optB88-vdW//rev-vdW-DF2 gives the dissociation of adsorbed CH$_3$CH$_2$CH$_2$ into adsorbed CH$_3$CHCH$_2$ and H on Rh(100) (remark: the same calculation in rev-vdW-DF2 missed its lab check) an intrinsic activation energy of the surface step, from the adsorbed reactant of 0.31 eV.
rev-vdW-DF2 predicts that the reaction HF* → F* + H* on Ir(100) (remark: this method missed its lab check) has an intrinsic activation energy of the surface step, from the adsorbed reactant of 0.44 eV and a transition-state level on the energy profile, with the gas-phase reactant as zero of 0.25 eV.